First-principles data

| Formula | Method | Remark | Result |
|---|---|---|---|
| gas-phase reaction Al(N(CH3)2)(C2H5)2 → Al(C2H5)2 + N(CH3)2 | RPBE//PBE0-D3(BJ) | not checked against measurements | reaction enthalpy at 298 K 327.3 kJ/mol |
| gas-phase reaction BH2(OtBu) → BH2(OH) + Me2C=CH2 | PBE0-D3(BJ) | not checked against measurements | reaction enthalpy at 298 K 68.0 kJ/mol; reaction entropy at 298 K and 1 bar 173 J/(mol K) |